When the (001) Al4Ni surface in I4/m, no. 87 (thickness t = 5.8 Å) is calculated with revPBE, the work function is 4.39 eV.
When AlTiY2N4 in P-42m, no. 111 is calculated with GGA-PBEsol, the calculated band gap is 0.00 eV.